Calculated properties

Calculations on one impact of a neutral 50 eV Ar atom on Br-terminated Si(100)-(2×1) (one Br per dimer atom) (angle of incidence 75° (normal = 0°), 1.18 Å from Br 2.1 Å above the top and 0.66 Å from Br 2.1 Å above the top, 0 K, depth below the topmost host atom, negative for positions above it) with r²SCAN molecular dynamics (remark: one trajectory, not a mean) yield a ΔE_pot(t = 164.8 fs) of 2.83 eV and a ΔE_pot(t = 205.3 fs) of 1.99 eV.
Calculations on an O atom (bonded to 2 In and 2 Zn; 2.84 Å from the defect) at interstitial H (charge -1; as a hydroxyl; nearest metals Zn at 2.5 Å, Zn at 2.5 Å, Zn at 2.7 Å, Ga at 2.8 Å and In at 3.1 Å) in amorphous InGaZnO_x (In/Ga/Zn molar ratio 1/1/2) with HSE06 on r²SCAN geometries (remark: such values missed their lab check; a learned potential made the glass; it may ionize in a larger cell; metals trap two of the electrons, and in HSE06 such forms are almost never as stable as charge +1; includes a lasting rearrangement of the glass; the sign means little, as η is near 1) yield a ¹⁷O quadrupole coupling constant (C_Q) of -1.82 MHz.
Calculations on brittle cleavage parallel to the (10-11) crystallographic plane of MoSi2 in #180 (C40 structure, split-layer cut (one plane's atoms distributed over both sides), symmetric Si termination) with RPBE on rescaled r²SCAN geometries (remark: not checked against measurements; may be of another magnetic state; treated as a metal, though r2SCAN gives it a small gap) yield an ideal work of separation to form two surfaces relaxed with (1×1) periodicity of 3.74 J/m².
Calculations on polar Pca2₁ Hf0.75Zr0.25O2 containing Gd on 6.25% of cation sites together with compensating O-site vacancies on 1.56% of O sites (zero pressure, one Hf23Zr7Gd2O63 SQS) with r²SCAN+rVV10 yield a mean static k value at fixed strain of 22.0, a static dielectric constant along the long a axis at fixed strain of 19.3, an ε_b at fixed strain (static) of 23.3 and a low-frequency dielectric constant along [001], the polar axis, at constant strain of 23.5.